First-principles data

zinc-blende GaP [F-43m], C on Ga's site, charge +1 by HSE06 hybrid DFT -> C–P distance to the 4 nearest P neighbors 1.99 Å, harmonic carbon–phosphorus stretch constant for the 4 closest phosphorus atoms 4.8 eV/Å²
zinc-blende indium(III) phosphide, substitutional C impurity at the In site (C$_\text{In}$), charge state +1 by HSE06 hybrid DFT -> C–P distance to the 4 nearest P neighbors 1.99 Å, harmonic carbon–phosphorus stretch constant for the 4 closest phosphorus atoms 4.1 eV/Å²
c-boron phosphide, substitutional C impurity at the B site (C$_\text{B}$), charge state +1 by GGA-PBEsol -> C–P distance to the 4 nearest P neighbors 1.92 Å, harmonic carbon–phosphorus stretch constant for the 4 closest phosphorus atoms 6.8 eV/Å²